DFT results

| Compound | Case | Method | Remark | Defect segregation energy with respect to bulk TiSi2 (negative = bound) [eV] |
|---|---|---|---|---|
| diffusion of the interstitial O along the coincidence interface of C54 TiSi2(001) with two sheets of graphene | matched at 1:4 surface cells, rotated by 0.1°, graphene strained by -2.8% and -3.4%, with a the shortest axis and c the longest | RPBE+D4 | the same calculation in r2SCAN missed its lab check; an idealized interface; its electronic state is unsure; its dispersion energy is unsure | -2.86 |
| diffusion of the interstitial C along the coincidence interface of C54 TiSi2(001) with bcc Ta(110) | matched at 6:15 surface cells, rotated by 10.7°, Ta strained by 1.6% and 0.2%, with a the shortest axis and c the longest | DFT (r2SCAN) | this method missed its lab check; an idealized interface; the defect probably lies lower away from the interface | -3.21 |
| diffusion of the interstitial N along the coherent interface of C54 TiSi2(001) with O-terminated α-quartz SiO2(0001) | interface built from 1 and 1 surface cells respectively, rotated 0.1° relative to each other, SiO2 strain components -2.9% and -3.4%, shortest cell edge a and longest c | DFT (r2SCAN) | this method missed its lab check; an idealized interface | -2.42 |
| in-plane diffusion of the B interstitial within the (101) twin boundary in C54 TiSi2 | a < b < c | DFT (r2SCAN) | not checked against measurements | 0.22 |
| diffusion of the Ti self-interstitial along the coincidence interface of C54 TiSi2(001) with Si-terminated 3C-SiC(111) | interface built from 3 and 7 surface cells respectively, rotated 10.7° relative to each other, SiC strain components 1.6% and 1%, shortest cell edge a and longest c | DFT-PBEsol | the same calculation in r2SCAN missed its lab check; an idealized interface | -2.13 |
| diffusion of the Ti vacancy along the coincidence interface of C54 TiSi2(001) with N-terminated wurtzite AlN(000-1) | interface built from 4 and 9 surface cells respectively, rotated 0.1° relative to each other, AlN strain components 2.5% and 1.9%, shortest cell edge a and longest c | RPBE | the same calculation in r2SCAN missed its lab check; an idealized interface | -1.85 |